When Mo2Se3Te in P3m1 is calculated with PBE+D2, the mean electron effective mass is 0.52 m_e.
We ran PBE on WMo3S8 in Pmm2, orthorhombic (remark: doubtful) and found that its mean electron effective mass is 0.73 m_e.
When Si3Ge2Sn in P3m1, trigonal is calculated with GFN1-xTB (tight binding) (remark: without LO-TO splitting), the highest zone-center phonon frequency is 451 cm-1.
We ran SCAN on a 2D sheet of Mg3SnO4 and found that its calculated band gap is 2.58 eV.